Calculated properties

CuO₈ScW₂ (P-1, #2) was studied in a learned potential, Reuss's bound at 300 K, on a structure that the potential relaxed and DFT didn't, where its K_R (300 K, MLIP) equals 107.5 GPa.

In the lab, F3Fe (hexagonal) shows a density of 3.52 g/cm³. Within r2SCAN+U, F₃Fe (Cmmm, #65) is found to have a volumetric mass density of 3.03 g/cc and a decomposition energy ΔE_d (compound minus competing phases) of 46 meV/atom.

Within the RPA on the volume (on PBEsol's orbitals), CdCs₂F₄ (I4/mmm, #139) is found to have an equilibrium volume V_0 within the random phase approximation (RPA) of 21.01 Å3/atom.

Be₆Sc₅Si₆ (P-31m, #162) was studied in DFT (PBE), where its net magnetization equals 0.0 μ_B/atom.